{"compound": "reactant complex of the gas-phase ligand exchange Co(acac)2 + BH3 → CoH(acac) + BH2OC(CH3)(CHC(CH3)(O))", "system": "quartet; acac: acetylacetonate", "method": "ωB97X-D3(BJ)", "entropy relative to the separated reactants at 298 K and 1 bar [J/(mol K)]": -141.5, "Hirshfeld charge of the first reactant fragment [e]": 0.34, "integrated spin density on the atoms of reactant 1": 2.98}
{"compound": "initial complex of RhCl(CO)₂ with Al(CH₃)₃ on the gas-phase ligand-exchange pathway to Rh(CH₃)(CO)₂ + Al(CH₃)₂Cl", "system": "spin-zero state", "method": "ωB97X-D3(BJ)", "entropy relative to the separated reactants at 298 K and 1 bar [J/(mol K)]": -184.9, "internuclear distance R(Rh–Al) of the additional bond between the two reactant fragments [angstrom]": 2.41, "bond order (Mayer) of the additional Rh···Al bonding interaction between the reactants": 0.55, "Hirshfeld charge of the first reactant fragment [e]": -0.01}